First-principles data

The Oᵢ-Be_Si complex in 4H-silicon carbide (P6₃mc) (4H polytype, charge -1, Cs symmetry, local vibrational mode: the 3rd highest of 4, in a phonon gap) was studied in r²SCAN (remark: its lab check passed, but had no case like this), where its harmonic ¹⁶O → ¹⁸O isotope shift for the defect O atom equals -1.9 cm-1. Ag on Zn's site next to interstitial Li in wurtzite ZnO (P63mc) (charge 0, Cs symmetry, local vibrational mode: the 4th highest of 6, in a phonon gap) was studied in r²SCAN (remark: its lab check passed, but had no case like this), where its Δω_harm (¹⁶O → ¹⁸O at a nearby O site) equals -4.2 cm-1.